Simulation summary

Crystal, Symmetry, Method, Volume [Å³ per atom]
cubic BaPd3O4, "Pm-3n, No. 223", r2SCAN meta-GGA, 13.3